trigonal Sr₃Mg₂Au₄Ga₂ [No. 164], neutral vacancy on the Sr sublattice (12-fold site), 33-atom supercell, elemental reference states / WC (remark: doubtful: it includes the strain energy of another functional's geometry) / E_form: 3.60 eV
hexagonal Co₂Pd [No. 189], neutral Co-on-Pd antisite, 36-atom cell, Pd-rich growth conditions / r2SCAN+rVV10 / E_form: -0.13 eV
trigonal Sn₄S₆SeTe [No. 156], neutral Se-on-Sn antisite (site 4 of 4), 36-atom supercell, elemental reference states / r2SCAN+D3(BJ) / E_form: 2.69 eV
orthorhombic Sc₂InGaN₄ [No. 47], neutral vacancy on the Sc sublattice, 32-atom supercell, elemental reference states / MACE-MPA-0 (machine-learned potential) / E_form: 7.19 eV
tetragonal Ca₄Sb₂S [No. 122], neutral vacancy on the Sb sublattice, 28-atom supercell, elemental reference states / r2SCAN meta-GGA / E_form: 4.11 eV
monoclinic CaPd₆In₆ [No. 12], neutral vacancy on the Pd sublattice (site 2 of 2), 26-atom supercell, elemental reference states / r2SCAN+SOC (remark: doubtful: it includes the strain energy of another functional's geometry) / E_form: 1.52 eV
WIr3 [Pm-3m], neutral O interstitial, 32-atom cell, W-rich / DFT (PBEsol) / E_form: 2.26 eV
trigonal HfNbInC [No. 164], neutral Nb self-interstitial, 32-atom supercell, elemental reference states / DFT (PBEsol) / E_form: 5.40 eV
tetragonal Mg₃AgCu₂ [No. 123], neutral C at an interstitial site, 24-atom supercell, elemental reference states / r2SCAN+SOC (remark: doubtful: it includes the strain energy of another functional's geometry) / E_form: 1.63 eV
trigonal TiMo₃C₂N₂ [No. 156], neutral vacancy on the N sublattice (next to 6 Mo), 32-atom supercell, elemental reference states / r2SCAN meta-GGA / E_form: 2.65 eV
rhombohedral Rb₃BiF₆ [No. 146], neutral vacancy on the Rb sublattice (site 2 of 3), 30-atom supercell, elemental reference states / GAM (remark: doubtful: it includes the strain energy of another functional's geometry) / E_form: 4.72 eV
trigonal Ga₇AlSe₅S₃ [No. 156], neutral S-on-Se antisite (site 5 of 5), 48-atom supercell, elemental reference states / DFT-LDA (remark: doubtful: it includes the strain energy of another functional's geometry) / E_form: -0.33 eV
ZrSHBr, neutral vacancy on the Zr sublattice in a sheet, 48-atom supercell, elemental reference states / DFT (PBEsol) / E_form: 5.88 eV
cubic Ca₃Ni₄Sn₄ [No. 217], neutral vacancy on the Ni sublattice, 33-atom supercell, elemental reference states / r2SCAN meta-GGA / E_form: 0.88 eV
tetragonal Nb₄Pd₅ [No. 139], neutral vacancy on the Nb sublattice, 27-atom cell, Nb-rich growth conditions / PET-MAD-S 1.6 (machine-learned potential) / E_form: 1.56 eV
rhombohedral Pb₈SSe₃Te₄ [No. 166], neutral vacancy on the Pb sublattice (next to 3 Se and 3 Te), 32-atom supercell, elemental reference states / DFT (PBEsol) / E_form: 2.08 eV
monoclinic FeOBr [No. 13], neutral vacancy on the Br sublattice, 24-atom supercell, elemental reference states / SOGGA (remark: doubtful: it includes the strain energy of another functional's geometry) / E_form: 1.25 eV
tetragonal Ba₂Zn₃In₄Sn [No. 115], neutral Zn-on-In antisite (site 2 of 3), 30-atom supercell, elemental reference states / HSE06 hybrid DFT (remark: doubtful: it includes the strain energy of another functional's geometry) / E_form: 0.49 eV
trigonal VMo₂CrN₄ [No. 156], neutral vanadium-on-Mo antisite (site 1 of 2), 32-atom supercell, elemental reference states / DFT (PBEsol) (remark: doubtful: the cells may differ in a second way, such as a distortion that only some of them made, so their differences needn't come from the stated change) / E_form: -1.84 eV
Ta3V2C5 [R-3m], neutral Ta vacancy (site 1 of 2), 40-atom cell, from the pure elements / DFT (PBEsol) / E_form: 4.51 eV
tetragonal Sc₃Cu₂Al [No. 123], neutral vacancy on the Sc sublattice (8-fold site), 24-atom supercell, elemental reference states / DFT (PBEsol) / E_form: 2.23 eV
orthorhombic YNi₅B₂ [No. 71], neutral vacancy on the Y sublattice, 32-atom supercell, elemental reference states / SOGGA11 (remark: doubtful: it includes the strain energy of another functional's geometry) / E_form: 3.83 eV
Y2Se3 [C2/m], neutral Y vacancy (site 3 of 3), 30-atom cell, Y-rich / DFT-LDA (remark: doubtful: it includes the strain energy of another functional's geometry) / E_form: 7.75 eV
hexagonal Sc₂Cu₃Al [No. 194], neutral Al-on-Sc antisite, 36-atom supercell, elemental reference states / DFT (PBEsol) / E_form: 0.18 eV